DFT results

Q: What does WC give for the KMnVF₆(112̄0) surface (space group P312, no. 149) (slab thickness = 10.9 Å)?
A: The E_vac − E_CBM is 4.21 eV.

Q: What does TASK give for a two-dimensional (2D) nanosheet of ordered MoS₁.₅Te₀.₅ (space group Pmc2₁, no. 26) (1 layer thick) (remark: doubtful)?
A: The E_vac − E_CBM is 4.54 eV.

Task: estimate the r2SCAN result for the (11-20) surface of AlB3P2As2 (space group P3m1) (8.4 Å film).
Answer: E_vac − E_CBM 4.48 eV

Task: estimate the HSE06 result for Te substituting for Se in a sheet of ScAgP2Se6 (1 in 18).
Answer: E_vac − E_CBM 3.64 eV

Task: estimate the r2SCAN+D3(BJ)-ATM result for a two-dimensional (2D) nanosheet of In₅GaSe₃S₃ (space group Cm, no. 8) (2 monolayers) (remark: doubtful).
Answer: E_vac − E_CBM 4.42 eV

Task: estimate the r2SCAN+rVV10 result for the K₂GeF₆(110) surface (space group Fm3̄m, no. 225) (slab thickness = 11.6 Å).
Answer: E_vac − E_CBM 1.83 eV

Q: What does PBEsol give for the SrH₄N₂(001) surface (space group I4₁/amd, no. 141) (slab thickness = 13.6 Å)?
A: The E_vac − E_CBM is 1.88 eV.

Task: estimate the SCAN result for the baddeleyite-type TiO₂(010) surface (space group P2₁/c, no. 14) (slab thickness = 7.3 Å).
Answer: E_vac − E_CBM 3.73 eV
Experimentally, TiO2 (rutile, P42/mnm) has an electron affinity of 3.9 eV (approximate).

Q: What does HSE06 give for the (10-11) surface of Ca3N2 (space group P-3m1) (17.8 Å film)?
A: The E_vac − E_CBM is 1.23 eV.

Q: What does TASK give for the K₂PbSeTe(010) surface (space group P2₁/m, no. 11) (slab thickness = 13.5 Å)?
A: The E_vac − E_CBM is 1.98 eV.

Q: What does HSE12 give for a neutral missing S atom (site 2 of 4) in a sheet of Sn₂PtS₄Se₂ (27 atoms/cell) (remark: doubtful)?
A: The E_vac − E_CBM is 4.46 eV.

Q: What does HSE06 give for the BiVO₄(100) surface (space group C2, no. 5) (slab thickness = 12.6 Å)?
A: The E_vac − E_CBM is 4.25 eV.